Calculated properties

crystal, space group, system, functional, remark, result
trigonal SnB₂O₃F₂, "P31m, #157", "Al at the Sn position (AlSn), 1 in 8", rVV10, -, cell spin magnetic moment 1 μ_B; largest atomic spin magnetic moment 0.201 μ_B
monoclinic Ca-Pd compound Ca₆Pd₅, "C2/m, #12", "Cu at the Pd position (CuPd) (site 1 of 3), 1 in 15", LDA, doubtful: it includes the strain energy of another functional's geometry, ΔE_sub 1.48 eV